At the r2SCAN level, a complex of one nitrogen vacancy and 2 fluorine atoms near the interface of HfO2 on GaN(0001) (at a depth of 1.5 Å in GaN, measured from interface 1 between its Ga face (0001) and HfO2) (remark: one site in one model; not checked against measurements) shows an EB (positive = exothermic binding) from 2 atomic F, same charge 0 on both sides of the reaction of 9.72 eV and an EB (positive = exothermic binding) from 2 atomic F, same charge -1 on both sides of the reaction of 9.53 eV.